Simulation summary

We ran PBE0-D3(BJ) on the gas-phase reaction [AlH2Me]2 → 2 AlH2Me (remark: not checked against measurements) and found that its dissociation enthalpy at 298 K is 154.7 kJ/mol and its reaction entropy at 298 K and 1 bar is 159 J/(mol K).

We ran ωB97M-V//PBE0-D3(BJ) on the gas-phase reaction [In(CF3)3]2 → 2 In(CF3)3 (remark: the dimer is a loose pair) and found that its dissociation enthalpy at 298 K is 83.7 kJ/mol, its Gibbs energy of reaction at 298 K and 1 bar is 12 kJ/mol, its Gibbs energy of reaction at 500 K and 1 bar is -39 kJ/mol and its Gibbs energy of reaction at 700 K and 1 bar is -90 kJ/mol.

When the gas-phase reaction [Zr(NEtMe)4]2 → 2 Zr(NEtMe)4 is calculated with PBE0-D3(BJ) (remark: not checked against measurements), the dissociation enthalpy at 298 K is 58.1 kJ/mol and the reaction entropy at 298 K and 1 bar is 290 J/(mol K).

We ran CCSD(T)//PBE0-D3(BJ) on the gas-phase reaction [InMe2(NH2)]2 → 2 InMe2(NH2) (remark: not checked against measurements) and found that its dissociation enthalpy at 298 K is 209.9 kJ/mol.

We ran ωB97M(2)//PBE0-D3(BJ) on the gas-phase reaction [GaH2(OH)]2 → 2 GaH2(OH) (remark: not checked against measurements) and found that its dissociation enthalpy at 298 K is 178.6 kJ/mol.

When the gas-phase reaction [MoI4]2 → 2 MoI4 is calculated with PBE0-D3(BJ) (remark: not checked against measurements; a ground state's spin is unsure), the dissociation enthalpy at 298 K is 59.2 kJ/mol and the reaction entropy at 298 K and 1 bar is 173 J/(mol K).

When the gas-phase reaction [BCl2(OMe)]2 → 2 BCl2(OMe) is calculated with ωB97M-V//PBE0-D3(BJ) (remark: not checked against measurements), the dissociation enthalpy at 298 K is 39.4 kJ/mol, the Gibbs energy of reaction at 298 K and 1 bar is -24 kJ/mol, the Gibbs energy of reaction at 500 K and 1 bar is -67 kJ/mol and the Gibbs energy of reaction at 700 K and 1 bar is -109 kJ/mol.

When the gas-phase reaction [AlMe2(OiPr)]2 → 2 AlMe2(OiPr) is calculated with PBE0-D3(BJ) (remark: not checked against measurements), the dissociation enthalpy at 298 K is 252.7 kJ/mol and the reaction entropy at 298 K and 1 bar is 227 J/(mol K).

When the gas-phase reaction Cu4I4 → 4 CuI is calculated with ωB97M(2)//PBE0-D3(BJ) (remark: not checked against measurements), the dissociation enthalpy at 298 K is 779.4 kJ/mol.

When the gas-phase reaction [Hf(OEt)4]2 → 2 Hf(OEt)4 is calculated with PBE0-D3(BJ) (remark: not checked against measurements), the dissociation enthalpy at 298 K is 151.7 kJ/mol and the reaction entropy at 298 K and 1 bar is 293 J/(mol K).

When the gas-phase reaction [Cu(NMe2)]2 → 2 Cu(NMe2) is calculated with CCSD(T)//PBE0-D3(BJ) (remark: not checked against measurements), the dissociation enthalpy at 298 K is 268.7 kJ/mol.

We ran r2SCAN-D4//PBE0-D3(BJ) on the gas-phase reaction [AlFCl2]2 → 2 AlFCl2 and found that its dissociation enthalpy at 298 K is 193.8 kJ/mol.

When the gas-phase reaction [ZnMe(OiPr)]2 → 2 ZnMe(OiPr) is calculated with r2SCAN-D4//PBE0-D3(BJ) (remark: not checked against measurements), the dissociation enthalpy at 298 K is 151.5 kJ/mol.

We ran PBE0-D3(BJ) on the gas-phase reaction [InCl2(OAc)]2 → 2 InCl2(OAc) (remark: not checked against measurements) and found that its dissociation enthalpy at 298 K is 98.7 kJ/mol and its reaction entropy at 298 K and 1 bar is 188 J/(mol K).

When the gas-phase reaction [InH2(SMe)]2 → 2 InH2(SMe) is calculated with CCSD(T)//PBE0-D3(BJ) (remark: not checked against measurements), the dissociation enthalpy at 298 K is 160.7 kJ/mol.

We ran ωB97M(2)//PBE0-D3(BJ) on the gas-phase reaction [SnF4]2 → 2 SnF4 and found that its dissociation enthalpy at 298 K is 71.4 kJ/mol.

We ran ωB97M(2)//PBE0-D3(BJ) on the gas-phase reaction [InMe2(NEt2)]2 → 2 InMe2(NEt2) (remark: not checked against measurements) and found that its dissociation enthalpy at 298 K is 213.4 kJ/mol.

When the gas-phase reaction [BiCl3]2 → 2 BiCl3 is calculated with ωB97M-V//PBE0-D3(BJ) (remark: not checked against measurements), the dissociation enthalpy at 298 K is 48.5 kJ/mol, the Gibbs energy of reaction at 298 K and 1 bar is 3 kJ/mol, the Gibbs energy of reaction at 500 K and 1 bar is -33 kJ/mol and the Gibbs energy of reaction at 700 K and 1 bar is -69 kJ/mol.

We ran r2SCAN-D4//PBE0-D3(BJ) on the gas-phase reaction [TaBr5]2 → 2 TaBr5 (remark: not checked against measurements) and found that its dissociation enthalpy at 298 K is 41.7 kJ/mol.

We ran rev-vdW-DF2//PBE0-D3(BJ) on the gas-phase reaction Al2(CH3)6 → 2 Al(CH3)3 (remark: not checked against measurements) and found that its dissociation enthalpy at 298 K is 77.3 kJ/mol.

We ran r2SCAN-D4//PBE0-D3(BJ) on the gas-phase reaction [InH2Et]2 → 2 InH2Et (remark: not checked against measurements) and found that its dissociation enthalpy at 298 K is 110.8 kJ/mol.

When the gas-phase reaction [Sc(NCO)3]2 → 2 Sc(NCO)3 is calculated with r2SCAN-D4//PBE0-D3(BJ) (remark: not checked against measurements), the dissociation enthalpy at 298 K is 214.7 kJ/mol.

When the gas-phase reaction [La(NCO)3]2 → 2 La(NCO)3 is calculated with CCSD(T)//PBE0-D3(BJ) (remark: not checked against measurements; the dimer is a loose pair), the dissociation enthalpy at 298 K is 318.8 kJ/mol.

We ran ωB97M-V//PBE0-D3(BJ) on the gas-phase reaction [AlMe2(OtBu)]2 → 2 AlMe2(OtBu) (remark: not checked against measurements) and found that its dissociation enthalpy at 298 K is 264.0 kJ/mol, its Gibbs energy of reaction at 298 K and 1 bar is 189 kJ/mol, its Gibbs energy of reaction at 500 K and 1 bar is 141 kJ/mol and its Gibbs energy of reaction at 700 K and 1 bar is 95 kJ/mol.